## RhTa2Zr2 [I4/mmm, #139], (1 0 1) slab, 13.0 Å thick
r2SCAN results
work function: 3.08 eV

## Hf2BiNaO6 [R3, #146], N substitutional on O (2-fold site), site fraction 1/18
PBEsol results
substitution energy: 5.10 eV

## CrFrSe2 [R3m, #160]
revTPSS results
remark: doubtful: it includes the strain energy of another functional's geometry
energy of formation: -0.77 eV/atom

## Ti3HfC2N2 [R-3m, #166], neutral Hf-on-Ti antisite (next to 3 C and 3 N), 32-atom cell, μ_i = μ_i(pure element)
HSE06 results
remark: doubtful: it includes the strain energy of another functional's geometry
defect formation energy: 0.14 eV

## PbPd2La2 [P4/mbm, #127], Sn substitutional on Pb, site fraction 1/6
HSE06 results
remark: doubtful: it includes the strain energy of another functional's geometry
substitution energy: -0.26 eV

## AlB2-type Zn2Sc
r2SCAN results
volume: 17.1 Å³/atom

## BiCuSr [P-6m2, #187], (11-20) slab, 18.2 Å thick
r²SCAN+rVV10+SOC results
density of states within about 0.2 eV of the Fermi level: 0.187 states/eV per atom

## Ta2NbCoWMo4 [Cm]
MACE-MPA-0 (machine-learned potential) results
shear modulus (Hill average): 92.01 GPa
Young's modulus (Hill average): 247.0 GPa
highest zone-centre vibration of the computed cell: 241.2 cm⁻¹
energy of mixing from Ta2NbW2Mo4 and Ta2NbCo2Mo4 in the C2/m structure: 28.20 meV/atom
Poisson's ratio (Hill average): 0.342
longitudinal speed of sound in a polycrystal: 5.551 km/s